First-principles data

According to DFT-r2SCAN, an O atom (bonded to 2 In and 1 Ga; 3.74 Å from the defect) at interstitial H (charge -1; as H on metal; nearest metals Ga at 1.6 Å, In at 2.1 Å, In at 2.7 Å, Zn at 3.3 Å and In at 3.4 Å) in amorphous InGaZnO4 (remark: not checked against measurements; a learned potential made the glass; usually not the lowest form at this charge; without the cell's charged background, about 0.2 eV higher per unit of positive charge; with the core hole its sign may differ) has a ΔEB(O 1s, initial state) with respect to the pristine-film O average of -0.37 eV and a change in the atom's initial-state O 1s binding energy on introducing the defect of -0.17 eV.
According to DFT-r2SCAN, an O atom (bonded to 2 In and 1 Ga; 2.99 Å from the defect) at an O vacancy (charge +2; the missing O was bonded to 3 In and 1 Zn; nearest metals In at 2.1 Å, In at 2.4 Å, Zn at 2.5 Å, In at 2.8 Å and Zn at 3.1 Å) in amorphous indium gallium zinc oxide with an atomic ratio of In:Ga:Zn = 2:1:1 (remark: not checked against measurements; a learned potential made the glass; includes a lasting rearrangement of the glass; without the cell's charged background, about 0.2 eV higher per unit of positive charge; with the core hole its sign may differ) has a ΔEB(O 1s, initial state) with respect to the pristine-film O average of 0.09 eV and a change in the atom's initial-state O 1s binding energy on introducing the defect of 0.13 eV.
According to DFT-r2SCAN, an O atom (of a hydroxyl; neighbours Ga at 2.05 Å (which has 5 O), Zn at 2.09 Å (4 O), Zn at 2.30 Å (5 O); H at 0.971 Å; 0.97 Å from the defect) at interstitial H (charge -1; as a hydroxyl; nearest metals Zn at 2.4 Å, Zn at 2.5 Å, Ga at 2.5 Å, Zn at 2.8 Å and In at 3.1 Å) in amorphous indium gallium zinc oxide with an atomic ratio of In:Ga:Zn = 1:3:2 (remark: not checked against measurements; a learned potential made the glass; metals trap two of the electrons, and in HSE06 such forms are almost never as stable as charge +1; includes a lasting rearrangement of the glass; without the cell's charged background, about 0.2 eV higher per unit of positive charge; with the core hole its sign may differ) has a ΔEB(O 1s, initial state) with respect to the pristine-film O average of 0.49 eV and a change in the atom's initial-state O 1s binding energy on introducing the defect of 0.71 eV.
At the DFT-r2SCAN level, an O atom (bonded to 2 In, 1 Ga and 1 Zn; 3.07 Å from the defect) at an O vacancy (charge 0; the missing O was bonded to 1 Ga and 2 Zn; nearest metals Ga at 1.6 Å, Zn at 1.7 Å, Zn at 1.7 Å, Zn at 3.0 Å and Zn at 3.2 Å) in amorphous indium gallium zinc oxide with an atomic ratio of In:Ga:Zn = 5:1:3 (remark: not checked against measurements; a learned potential made the glass; with the core hole its sign may differ) shows a ΔEB(O 1s, initial state) with respect to the pristine-film O average of 0.02 eV and a change in the atom's initial-state O 1s binding energy on introducing the defect of 0.06 eV.
At the DFT-r2SCAN level, an O atom (bonded to 3 In and 1 Ga; 3.87 Å from the defect) at interstitial H (charge -1; as H on metal; nearest metals In at 1.9 Å, In at 2.0 Å, In at 2.2 Å, Zn at 2.9 Å and Ga at 3.2 Å) in amorphous In-Ga-Zn oxide (In:Ga:Zn = 2:2:1) (remark: not checked against measurements; a learned potential made the glass; usually not the lowest form at this charge; without the cell's charged background, about 0.2 eV higher per unit of positive charge; with the core hole its sign may differ) shows a ΔEB(O 1s, initial state) with respect to the pristine-film O average of -0.02 eV and a change in the atom's initial-state O 1s binding energy on introducing the defect of -0.11 eV.
According to DFT-r2SCAN, an O atom (bonded to 1 In and 3 Zn; 3.00 Å from the defect) at an O vacancy holding one H (charge +1; as H on metal; the missing O was bonded to 1 In and 3 Zn; nearest metals Zn at 2.0 Å, Zn at 2.0 Å, In at 2.4 Å, Zn at 2.4 Å and Zn at 3.2 Å) in a-InZnO (In:Zn = 1:3) (remark: not checked against measurements; a learned potential made the glass; without the cell's charged background, about 0.2 eV higher per unit of positive charge; with the core hole its sign may differ) has a ΔEB(O 1s, initial state) with respect to the pristine-film O average of 0.38 eV and a change in the atom's initial-state O 1s binding energy on introducing the defect of 0.17 eV.
At the DFT-r2SCAN level, an O atom (bonded to 4 Zn; 2.96 Å from the defect) at an O vacancy holding one H (charge +1; as H on metal; the missing O was bonded to 2 In and 1 Zn; nearest metals Zn at 1.9 Å, In at 1.9 Å, In at 2.1 Å, Zn at 3.4 Å and Zn at 3.5 Å) in amorphous In-Zn oxide (In:Zn = 1:1) (remark: not checked against measurements; a learned potential made the glass; without the cell's charged background, about 0.2 eV higher per unit of positive charge; with the core hole its sign may differ) shows a ΔEB(O 1s, initial state) with respect to the pristine-film O average of 0.63 eV and a change in the atom's initial-state O 1s binding energy on introducing the defect of 0.24 eV.